Calculated properties

At the ωB97X-D3(BJ) level, the gas-phase protolysis Hf(N(CH3)2)4 + N2H4 → Hf(N(CH3)2)3(NH2NH) + HN(CH3)2 shows a Hf-N distance (reacting bond in the first reactant) of 2.05 Å, a Hf-N Mayer bond order (reacting bond in the first reactant) of 1.04, a Hirshfeld charge on the Hf in the first reactant of 0.70 e, a H-N distance (reacting bond in the second reactant) of 1.02 Å and a H-N Mayer bond order (reacting bond in the second reactant) of 0.99.
At the DFT (r2SCAN) level, Y on Ru's site in amorphous Ru37Ta37N26 (mean over sites) (remark: a learned potential made the glass) shows a Bader charge of Y of 1.48 e, a Bader volume of Y of 13.1 Å³, a magnetic moment of Y of 0 μB and a distance from Y to its nearest atom of 2.50 Å.
At the DFT (LDA) level, layered hexagonal (held flat) AlN with O on 6.25% of anion sites and compensating vacancies on 2.08% of cation sites (clamped to the wurtzite phase's (0001) plane at 0% biaxial strain, Al47N45O3 cell) (remark: the same calculation in HSE06 missed its lab check) shows a computed band gap (counting any defect levels) of 3.88 eV.
At the r2SCAN + T-matrix and Boltzmann transport level, a Hf-for-Si substitution in beta-silicon nitride (P6_3/m) (q = -2, defect density 1×10²⁰ cm⁻³, without phonon-carrier scattering) (remark: this method missed its lab check on dopants that give free carriers; the defect's scattering is probably a little low; this method makes the pure crystal's conductivity far too high) shows a lattice thermal conductivity at 300 K (perpendicular to c) of 39.3 W/(m K) and a lattice thermal conductivity at 300 K (along c) of 65.1 W/(m K).
At the RPBE level, a single Ir adatom at a B step (with a triangular microfacet) of Os(0001) (remark: the same calculation in r2SCAN+rVV10 missed its lab check on barriers) shows a hopping barrier on the upper terrace of 0.682 eV, a hopping barrier along the step's foot of 0.779 eV, a barrier for descending the step by a hop, from its upper edge of 0.265 eV and a Ehrlich-Schwoebel barrier by a hop (descent saddle less terrace saddle) of -0.470 eV.
At the transition-state theory on r2SCAN+rVV10 level, the etch step *Ga + *AsH2 + HCl(g) → *Ga-Cl + AsH3(g) (HCl turning AsH2 into AsH3; once the site has reacted with 2 HCl) on bare GaAs(110) (1.35 nm² cell) (remark: not checked against measurements; a lower path may exist; the products lie above the transition state) shows a log10 of the rate of crossing the barrier in s⁻¹ (from the gas at 1 Torr, per free site, 25 °C) of 0.2, a log10 of the rate of crossing the barrier in s⁻¹ (from the gas at 1 Torr, per free site, 250 °C) of 1.4, a log10 of the rate of crossing the barrier in s⁻¹ (from the gas at 1 Torr, per free site, 600 °C) of 2.2, a log10 of the rate constant of crossing the barrier in s⁻¹ (from the adsorbed state, 25 °C) of 1.3, a log10 of the rate constant of crossing the barrier in s⁻¹ (from the adsorbed state, 250 °C) of 6.3 and a log10 of the rate constant of crossing the barrier in s⁻¹ (from the adsorbed state, 600 °C) of 9.0.
At the PW6B95-D3(BJ)//ωB97X-D3(BJ) level, the gas-phase oxidative addition Ru(cod)(CO)2 + CH3CH2I → Ru(C2H5)(cod)I(CO)2 (cod: 1,5-cyclooctadiene) (remark: the same calculation in ωB97M-V missed its lab check on activation energies; backside and radical paths weren't searched) shows an activation enthalpy at 298 K (from separated reactants, singlet path) of 57.0 kJ/mol.
At the DFT (r2SCAN) level, cubic RuSi (ruthenium monosilicide) (Pm-3m) ((110)[001] shear at a constant hydrostatic pressure of 4 GPa, other stress components relaxed, stress and strain relative to the hydrostatic state) (remark: past the first instability in r2SCAN) shows a strain enthalpy (at 35% shear strain) of 344.0 meV/atom.
According to harmonic transition-state theory on RPBE//rev-vdW-DF2, the reaction HCl* → Cl* + H* on Si-terminated TaSi2(10-12) precovered with 5.9 Si per nm² (supercell area of 1.53 nm²) (remark: the search may have missed a lower arrangement of the layer) has a log10 of the forward rate constant in s⁻¹ (200 °C) of 10.4, a log10 of the forward rate constant in s⁻¹ (300 °C) of 10.6, a log10 of the forward rate constant in s⁻¹ (400 °C) of 10.7, a log10 of the backward rate constant in s⁻¹ (300 °C, per site at unit coverages) of 2.0 and a log10 of the reaction probability per collision from the gas (300 °C) of -3.9.
At the one-shot HSE06 on r2SCAN+rVV10 orbitals and geometries level, a free-standing rutile (P42/mnm) GeO2(110) slab with 4 cation layers (2×1 cell, 3 O replaced by 2 N, done 1 times on each face per 36 Å²) (remark: not checked against measurements; the k-mesh can miss a band edge) shows an ionisation energy (mean of both faces) of 7.64 eV, an electron affinity (mean of both faces) of 5.59 eV and a computed band gap (counting any surface states) of 2.06 eV.
According to r2SCAN+rVV10 on rev-vdW-DF2 geometries, an ordered monolayer of the sulfonic acid C12H26O3S (R-SO3H → RSO3* + H*, R = dodecyl, H* on a surface anion) on unmodified RuO2 (110) surface (remark: this kind of calculation missed its lab check; r2SCAN+rVV10's magnetism here may be an artefact; at one density or more, not every molecule is bonded to the surface; at one density or more, protons moved, so the layer isn't quite the equation's product; at one density or more, without spin, though the layer may be magnetic) has a packing density with the lowest energy per molecule (out of 2.55, 3.4 and 5.1) of 2.55 molecules/nm².
According to r2SCAN+rVV10 on rev-vdW-DF2 geometries, an ordered monolayer of the carboxylic acid C11H5F17O2 (R-COOH → RCOO* + ½ H2, R = 1H,1H,2H,2H-perfluorodecyl) on pristine (110) facet of Cu (areal density 3.72 nm⁻², 2-molecule supercell) (remark: not checked against measurements; a thicker slab binds a little more weakly) has a reaction energy per molecule (from the uncoated surface and the gas, negative if favourable) of -2.19 eV.
According to harmonic transition-state theory on r2SCAN+rVV10//rev-vdW-DF2, the reaction N2H4* → 2 NH2* on Mo(321) precovered with 6.3 I per nm² (1.11 nm² cell) (remark: the same calculation in rev-vdW-DF2 missed its lab check on clean surfaces' barriers; the barrier may be too high, as the path starts above the reactants' lowest state) has a log10 of the forward rate constant in s⁻¹ (200 °C) of 5.6, a log10 of the forward rate constant in s⁻¹ (300 °C) of 7.0, a log10 of the forward rate constant in s⁻¹ (400 °C) of 7.9 and a log10 of the backward rate constant in s⁻¹ (300 °C, per site at unit coverages) of -19.9.
At the DFT (r2SCAN) level, a Ba-for-Zr substitution in monoclinic zirconium dioxide (spin-polarized, total moment 1 μB at charge state +1 and 0 μB at charge state 0) (remark: the same atoms are lower as another defect) shows a mass-weighted displacement ΔQ between the charge states (+1/0) of 2.39 amu^½ Å and a largest displacement of an atom between the charge states (+1/0) of 0.29 Å.
At the r2SCAN+rVV10 level, a bilayer of BiTeBr (Te-Bi-Br from the bottom) on BiTeBr (Br-Bi-Te from the bottom) midway between AcB CaB and AcB AbC stacking (atomic planes listed from the bottom, A/B/C for anions and a/b/c for cations) (remark: not checked against measurements) shows an energy relative to AcB CaB stacking of 22.35 meV per unit cell and an interlayer spacing between the facing atomic planes of 3.439 Å.
According to transition-state theory on HSE06-D3(BJ)//r2SCAN+rVV10, the reaction GeH3Cl(g) → GeH3* + Cl* (dissociative adsorption) at neighbouring atoms of two dimers in one row (bare Si and bare Si) on otherwise H-saturated Si(001)(2×1) (2.36 nm² supercell) (remark: r2SCAN+rVV10 missed its lab check on barriers) has a log10 of the rate of crossing the barrier in s⁻¹ (from the gas at 1 Torr, per free site, 600 °C) of 4.3, a log10 of the rate of crossing the barrier in s⁻¹ (from the gas at 1 Torr, per free site, 800 °C) of 4.0, a log10 of the rate of crossing the barrier in s⁻¹ (from the gas at 1 Torr, per free site, 1000 °C) of 3.8, a log10 of the rate constant of crossing the barrier in s⁻¹ (from the adsorbed state, 400 °C) of 11.5, a log10 of the rate constant of crossing the barrier in s⁻¹ (from the adsorbed state, 600 °C) of 11.7 and a log10 of the rate constant of crossing the barrier in s⁻¹ (from the adsorbed state, 800 °C) of 11.9.
According to DD-r2SCAN, the N-N pair (N_O–N_O) in sinoite (disilicon dinitride oxide) (lowest formation energy configuration for each q) (remark: not checked against measurements) has a transition level above valence band (+1/0) of 2.64 eV, a pressure coefficient of the transition level's height above the valence band (+1/0) of 8 meV/GPa and a pressure coefficient of the transition level's depth below the conduction band (+1/0) of 55 meV/GPa.
At the TASK on r2SCAN geometries level, Zn2SnO4 (P4122):Zr_Zn 6.25%, 1.5×10²¹ cm⁻³ (periodically repeated neutral dopants, site with 6 O neighbors and point symmetry 2, r2SCAN lattice constants of the pristine host, no SOC) (remark: not checked against measurements; another form is close in energy, and other methods may prefer it) shows a mean energy of the lowest Zr d level in the conduction band (above the valence band edge) of 4.88 eV, a bottom of the lowest Zr d level in the conduction band (above the valence band edge) of 4.52 eV, a top of the lowest Zr d level in the conduction band (above the valence band edge) of 4.99 eV, a filling of the lowest Zr d level in the conduction band of 1 % and a share on Zr of the lowest Zr d level in the conduction band of 50 %.
According to transition-state theory on HSE06-D3(BJ)//r2SCAN+rVV10 with a ωB97M-V cluster correction, the etch step (*Ge)(*GeH)GeF2 + HCl(g) → (*GeH)GeClF2 + *GeH (HCl breaking the Ge-Ge back bond; once the site has reacted with 1 HF) on H-terminated Ge(110) (one H per surface Ge atom) (cell area 1.36 nm²) (remark: r2SCAN+rVV10 missed its lab check on barriers) has a log10 of the rate of crossing the barrier in s⁻¹ (from the gas at 1 Torr, per free site, 25 °C) of -28.9, a log10 of the rate of crossing the barrier in s⁻¹ (from the gas at 1 Torr, per free site, 250 °C) of -15.2, a log10 of the rate of crossing the barrier in s⁻¹ (from the gas at 1 Torr, per free site, 600 °C) of -7.8, a log10 of the rate constant of crossing the barrier in s⁻¹ (from the adsorbed state, 25 °C) of -22.3 and a log10 of the rate constant of crossing the barrier in s⁻¹ (from the adsorbed state, 250 °C) of -7.5.
At the hybrid DFT (HSE06) level, the N-Li pair (N_O–Li_Ga) in beta-gallium(III) oxide (C2/m) (charge +2, spin 1/2, on the Ga site with 4 O at a mean 1.84 Å and the O site with 3 Ga at a mean 1.87 Å, about C1 symmetry, nucleus: Ga with 3 O at 1.80 to 1.86 Å and 1 N at 2.06 Å, 2.06 Å from the atom with the most spin) (remark: the isotropic part lacks core polarization) shows an isotropic ⁶⁹Ga hyperfine coupling a of -1.03 MHz and an axial ⁶⁹Ga hyperfine coupling b (A∥ = a + 2b) of 7.55 MHz.
According to TASK on r2SCAN geometries, 3C-SiC (space group F-43m) with 1.56% of the Si atoms replaced by Ti (7.6×10²⁰ cm⁻³) (periodic dopants in charge state q = 0, undoped lattice parameters from r2SCAN, w/o SOC) (remark: not checked against measurements) has a band velocity relative to the undoped band's (corrected for the array's band folding, conduction band, at the level that one electron per dopant would reach) of 0.94, a spectral weight kept by the unfolded band (conduction band, at the level that one electron per dopant would reach) of 93 %, a share of the band on Ti (conduction band, at the level that one electron per dopant would reach) of 7.9 % and a share of the band on the replaced atom before doping (conduction band, at the level that one electron per dopant would reach) of 1.1 %.
At the DFT (r2SCAN) level, an In atom (bonded to 6 O; 3.12 Å from the defect) at an O vacancy with one H 2.7 Å away (charge -1; as H on metal; the missing O was bonded to 1 In, 1 Ga and 1 Zn; the metals nearest to the vacant site are In at 1.3 Å, Ga at 1.6 Å, Zn at 2.7 Å, In at 3.1 Å and Ga at 3.4 Å) in amorphous InGaZnO4 (cooled at 270 K/ps) (remark: such values missed their lab check, which had only other elements; a learned potential made the glass; metals trap two of the electrons, and in HSE06 such forms are almost never as stable as charge +1) shows a quadrupole coupling C_Q of ¹¹⁵In of 187 MHz and a field-gradient asymmetry η of 0.13.
According to r2SCAN ΔSCF on r2SCAN+rVV10 geometries, an F atom (bonded to 2 Hf of the surface) of reacted SiF4 (split into F3Si (on Hf and O) and F (on Hf)) on clean (001)-oriented monoclinic HfO2 surface (adsorbed at a surface density of 0.95 × 10¹⁴ per cm²) (remark: not checked against measurements; the surface is metastable, as it has a lower form; other products may be lower) has a core-level F 1s binding-energy shift (relative to F bonded to Si in gaseous SiF4) of -3.97 eV, an initial-state part of the F 1s shift (relative to F bonded to Si in gaseous SiF4) of -1.26 eV and a final-state (screening) part of the F 1s shift (relative to F bonded to Si in gaseous SiF4) of -2.71 eV.
According to HSE06 on r2SCAN geometries, a Zn atom (bonded to 4 O; 3.10 Å from the defect) at an O vacancy holding one H (charge -1; as H on metal; the missing O was bonded to 1 In and 2 Zn; nearest metals Zn at 1.9 Å, Zn at 2.0 Å, In at 2.4 Å, In at 2.7 Å and Zn at 2.8 Å) in amorphous indium gallium zinc oxide with an atomic ratio of In:Ga:Zn = 5:1:6 (remark: such values missed their lab check; a learned potential made the glass; metals trap two of the electrons, and in HSE06 such forms are almost never as stable as charge +1) has a quadrupole coupling C_Q of ⁶⁷Zn of 32.0 MHz.